Calculated properties

Formula & Symmetry & System & Functional & Result & experiment \\
\hline
orthorhombic ZrTiN2 & Cmmm, no. 65 & - & DFT (r2SCAN) & longest Ti bond length in the first coordination shell 2.245 Å & - \\
Sr2HfPbO6 & Fm-3m & at 5 GPa & DFT (PBEsol) & a 8.239 Å; mass per unit volume 7.802 g/cm^3; mean nearest-neighbor separation 2.211 Å; mean Pb-site bond distance (CN = 6) 2.092 Å & - \\
SnO2 & C2221 & - & HSE06@PBE & calculated Eg 3.7 eV & SnO2 (phase not stated): band gap = 3.5 eV (before swift heavy ion irradiation) \\
monoclinic Ti2MoRu & P2/m, no. 10 & on the lattice of Ti2MoFe & DFT (PBE) & calculated Eg 0.0 eV & - \\